Computed values

Crystal & System & Theory & Mean formation energy per adsorbate at 1.1 per nm², against O2(g) [eV] & Mean formation energy per adsorbate at 4.3 per nm², against O2(g) [eV] & Mean formation energy per adsorbate at 7.6 per nm², against O2(g) [eV] & Mean formation energy per adsorbate at 9.7 per nm², against O2(g) [eV] & Mean formation energy per adsorbate at 11.9 per nm², against O2(g) [eV] & Mean formation energy per adsorbate at 15.1 per nm², against O2(g) [eV] \\
\hline
an adlayer of atomic O on Ru(10-11) & 0.93 nm² cell & optB88-vdW//rev-vdW-DF2 & -3.14 & -3.06 & -2.89 & -2.69 & -2.48 & -2.18 \\